Y-Co-Ga compound Y2CoGa3 (Cm, no. 8) by r2SCAN -> ⟨q_Bader⟩(Y) 1.60 e, ⟨q_Bader⟩(Co) -0.74 e, ⟨q_Bader⟩(Ga) -0.82 e
Ru-Cu-Zn compound Ru2CuZn9 (P4/mmm, no. 123) by r2SCAN -> ⟨q_Bader⟩(Ru) -0.51 e, ⟨q_Bader⟩(Cu) -0.15 e, ⟨q_Bader⟩(Zn) 0.13 e